Q: What does full matrix elements in PBEsol, on HSE06's bands give for defect chalcopyrite HgGa2S4?
A: The electron mobility calculated with full electron–phonon matrix elements is 250 cm2/V·s.